Simulation summary

| Compound | Symmetry | Case | Theory | Remark | Result |
|---|---|---|---|---|---|
| an N vacancy with added H near the interface of pseudomorphic Al0.25Ga0.75N on GaN(0001) | - | 1.6 Å into the GaN from interface 1, the Ga face, (0001), of GaN against Al0.25Ga0.75N | HSE06 | one site in one model; not checked against measurements | H binding energy at fixed charge state q = 0 (free-atom reference, positive = bound) 2.24 eV; BE w.r.t. free H atom (positive = bound, EF at GaN CB edge) 2.18 eV |
| TaC (tantalum carbide) | Fm-3m | S randomly substituted for C, 2.9 defects per 100 lattice sites, i.e. 6% of the C sublattice, static lattice, directionally averaged | r2SCAN + Kubo-Greenwood on PBEsol geometries | not checked against measurements | electrical resistivity in the T → 0 limit 30.9 μΩ cm; specific residual resistivity of the defects ρ0/c 11 μΩ cm per % of sites |
| amorphous In-Ga-Zn oxide (In:Ga:Zn = 2:2:1) | - | O atom (bonded to 1 In, 1 Ga and 1 Zn; 2.56 Å from the defect) at interstitial H (charge -1; as H on metal; nearest metals In at 1.8 Å, In at 1.9 Å, Ga at 2.7 Å, Ga at 3.2 Å and In at 3.4 Å) | r2SCAN | not checked against measurements; a learned potential made the glass; usually not the lowest form at this charge; without the cell's charged background, about 0.2 eV higher per unit of positive charge; with the core hole its sign may differ | initial-state oxygen 1s core-electron binding energy minus its mean value in the film without defects -0.88 eV; ΔEB(O 1s, initial state) with respect to the same site in the defect-free cell -0.44 eV |
| Cu + Os system (two neutral atoms in free space) | - | classical trajectories on the repulsive branch of the lowest potential curve found, at the stated c.m. energy | scalar-relativistic PBE0 | not checked against measurements | σm at 100 eV 4.22 Å²; σm at 300 eV 2.75 Å²; σm at 1000 eV 1.60 Å²; σm at 3000 eV 0.908 Å² |
| lone iron atom on a free-standing one-layer 1T-SnS2 membrane with two S vacancies, one in each face and as near each other as possible | - | - | HSE06+rVV10 on r2SCAN+rVV10 geometries | the same calculation in r2SCAN+rVV10 missed its lab check | ETS − E_free atom for penetration through the sheet -2.18 eV; energy change from an adatom on the pristine sheet to the transition state for crossing the sheet 0.81 eV |
| reaction Te(CF3)Cl(g) + e⁻ → Te(CF3)⁻(g) + Cl(g) | - | - | CCSD(T)//ωB97X-D3(BJ) | not checked against measurements | 0 K thermochemical limit for the reaction -0.11 eV |
| baddeleyite-type hafnium oxide | - | O-site F paired with O-site N (FO–NO), q = +1, S = 1/2, 3-fold and 3-fold coordinated O sites with mean Hf–O distances of 2.08 and 2.08 Å, approximate C1 symmetry | r2SCAN on HSE06 geometries | this charge is never the stable one | total spin population on the F atoms 0.01 electrons; total spin population on the Hf atoms 0.00 electrons; total spin population on the N atoms 0.83 electrons; total spin population on the O atoms 0.17 electrons |
| Pca2₁ HfO2 with 6.25% Er on cation sites, compensated by vacancies on 1.56% of O sites | - | (111) film, εxx = εyy = 0%, single SQS cell (Hf30Er2O63) | LDA | not checked against measurements | lattice parameter a 5.188 Å; cell parameter b 4.992 Å; unit-cell parameter c 5.031 Å |